Ca2Mg5Ag4 (space group Fmmm, #69); r²SCAN; mean atomic volume: 23.5 A^3/atom